DFT results

Q: What does GGA-PBEsol give for cubic AlF3 [Pm-3m]?
A: The unit-cell parameter a is 3.608 angstrom.

Task: estimate the GGA-PBEsol result for Cd substituting for Ga in InGaZnO4 [R3m] (1 in 4).
Answer: unit-cell parameter a 3.363 angstrom, lattice parameter c 25.85 angstrom, doped-site bond distance d_avg, averaged over the 5 nearest neighbours 2.140 angstrom and ΔV/V (per-atom volumes) 2.950 %